DFT results

We ran PBE0-D3(BJ)/SMD//B3LYP-D4 on the aqueous cleavage of the Sc-N bond of Sc(OH)2(H2O)-NHSc(OH)2(H2O) (a cluster model of ScN) by HF2⁻ (3 further explicit waters, etchant at 1 mol/L, a path on which the metal first binds the new group) (remark: this method missed its lab check; includes the metal's uptake of water; the metal may hold too few waters; forms with a further bridge, which can be much lower, were left out) and found that its free energy of the pre-reaction complex with respect to the isolated reactants at 25 °C is -58.7 kJ/mol, its ΔG‡(TS1) vs. separated reactants (Sc–F formation, 25 °C) is -34.0 kJ/mol, its ΔG for forming the first intermediate, with the bond unbroken and a new non-water ligand on the metal, from the separate reactants at 25 °C is -88.6 kJ/mol, its G_rel(TS2) at 25 °C (Sc–F bond making, isolated reactants = 0) is -50.6 kJ/mol, its ΔG(separated reactants → Int2) at 25 °C, with the bond still intact and a new ligand other than water on the metal is -107.6 kJ/mol and its ΔG(TS3, Sc–N cleavage + H transfer) vs. separated reactants at 25 °C is -63.4 kJ/mol. When the aqueous cleavage of the Si-N bond of SiH-NH at a corner of the cage Si4(NH)6, whose other corners bear H (a cluster model of silicon nitride) by acid hydrolysis with H3O⁺ (plus 3 explicit H2O, etchant conc. 1 M, proceeding associatively) is calculated with PBE0-D3(BJ)/SMD//B3LYP-D4 (remark: this method missed its lab check), the free energy of the pre-reaction complex with respect to the isolated reactants at 25 °C is -18.3 kJ/mol, the G(first intermediate, adduct) − G(separated reactants) at 25 °C is -25.6 kJ/mol, the free-energy change from the separated reactants to the second transition state (Si–N bond scission accompanied by hydrogen transfer) at 25 °C is -29.5 kJ/mol and the Gibbs energy ΔG of the post-reactive complex relative to the reactants at infinite separation (25 °C) is -121.1 kJ/mol. When the aqueous cleavage of the Si-H bond of SiH(SiH3)2-H (a cluster model of silicon) by OH⁻ with N(CH3)4⁺ (1 M pre-complexed etchant, +3 explicit H2O, associative route) is calculated with r²SCAN-D4/SMD//B3LYP-D4 (remark: this method missed its lab check), the free energy of the pre-reaction complex with respect to the isolated reactants at 25 °C is 26.1 kJ/mol, the ΔG‡(TS1) vs. separated reactants (Si–O formation, 25 °C) is 49.1 kJ/mol, the G(first intermediate, adduct) − G(separated reactants) at 25 °C is 35.9 kJ/mol, the ΔG(separated reactants → Int2) at 25 °C, with the bond cleaved and a new substituent on the central atom is 46.7 kJ/mol and the Gibbs energy ΔG of the post-reactive complex relative to the reactants at infinite separation (25 °C) is -55.1 kJ/mol. We ran ωB97M-V/SMD//B3LYP-D4 on the aqueous-phase hydrolysis of the Si-O linkage by H₃O⁺ in the Si(OH)₂F-OSiH₃ cluster representing SiO₂ (plus 2 explicit H2O, etchant conc. 1 M, proceeding associatively) (remark: this method missed its lab check; probably too high, as the hydronium must stay beside the bond) and found that its free energy of the pre-reaction complex with respect to the isolated reactants at 25 °C is 24.2 kJ/mol, its ΔG at 25 °C from the separated reactants to the first transition state (Si–O bond formation with hydrogen transfer) is 78.3 kJ/mol, its G(first intermediate, adduct) − G(separated reactants) at 25 °C is 76.3 kJ/mol, its G(INT2, adduct) − G(separated reactants) at 25 °C is 74.9 kJ/mol, its free energy of the third transition state (Si-O bond breaking) with respect to the isolated reactants at 25 °C is 75.0 kJ/mol and its Gibbs energy ΔG of the post-reactive complex relative to the reactants at infinite separation (25 °C) is 48.2 kJ/mol. When the aqueous reaction of HF₂⁻ and NH₄⁺ with Si(OH)₃-N(SiH₃)₂ (a model cluster for Si3N4) that breaks the Si–N bond (1 M pre-complexed etchant, +3 explicit H2O, associative route) is calculated with ωB97M-V/C-PCM//B3LYP-D4 (remark: this method missed its lab check), the free energy of the pre-reaction complex with respect to the isolated reactants at 25 °C is 27.5 kJ/mol, the ΔG at 25 °C from the separated reactants to the first transition state (Si–F bond formation with hydrogen transfer) is 55.1 kJ/mol, the G(first intermediate, adduct) − G(separated reactants) at 25 °C is 43.6 kJ/mol, the ΔG(separated reactants → TS2) at 25 °C (H transfer) is 65.6 kJ/mol, the G(INT2, adduct) − G(separated reactants) at 25 °C is 27.1 kJ/mol and the free energy of the third transition state (Si-N bond breaking) with respect to the isolated reactants at 25 °C is 26.9 kJ/mol. When the scission of the Si-N bond of Si(NH₂)₃-NHSiH₃ (a Si3N4 model cluster) by NH₂O⁻ in aqueous solution (plus 3 explicit H2O, etchant conc. 1 M, proceeding associatively) is calculated with r²SCAN-D4/SMD//B3LYP-D4 (remark: this method missed its lab check), the free energy of the pre-reaction complex with respect to the isolated reactants at 25 °C is 11.7 kJ/mol, the ΔG‡(TS1) vs. separated reactants (Si–O formation, 25 °C) is 43.2 kJ/mol, the G(first intermediate, adduct) − G(separated reactants) at 25 °C is 26.8 kJ/mol, the ΔG(separated reactants → TS2) at 25 °C (H transfer) is 49.7 kJ/mol, the G(INT2, adduct) − G(separated reactants) at 25 °C is 56.7 kJ/mol and the Gibbs energy ΔG of the post-reactive complex relative to the reactants at infinite separation (25 °C) is -0.7 kJ/mol. We ran PBE0-D3(BJ)/SMD//B3LYP-D4 on the wet-etch step in which aqueous HF₂⁻ cleaves the Ge-H bond of the Ge cluster model GeH(GeH₃)(OH)-H (extra explicit H2O: 3, etchant: 1 mol/L, pathway: direct, no adduct) (remark: this method missed its lab check) and found that its free energy of the pre-reaction complex with respect to the isolated reactants at 25 °C is 18.6 kJ/mol, its Gibbs free energy of activation for Ge–F bond formation, Ge–H bond cleavage and H transfer at 25 °C relative to the separated reactants is 115.6 kJ/mol and its Gibbs energy ΔG of the post-reactive complex relative to the reactants at infinite separation (25 °C) is 7.2 kJ/mol. We ran DLPNO-CCSD(T)/CBS//B3LYP-D4 plus ωB97M-V/SMD solvation on the aqueous cleavage of the Ga-P bond of Ga(OH)2(H2O)-PH2 (a cluster model of GaP) by OH⁻ (no further explicit waters, etchant at 1 mol/L, hydrolysis) (remark: this method missed its lab check; includes the metal's uptake of water; the metal may hold too few waters; with so few waters the separated reactants lie too high, so the etchant seems too reactive) and found that its free energy of the pre-reaction complex with respect to the isolated reactants at 25 °C is -95.9 kJ/mol, its ΔG(separated reactants → TS, 25 °C) for concerted Ga–O formation, Ga–P cleavage and H transfer is 3.9 kJ/mol and its Gibbs energy ΔG of the post-reactive complex relative to the reactants at infinite separation (25 °C) is -107.3 kJ/mol.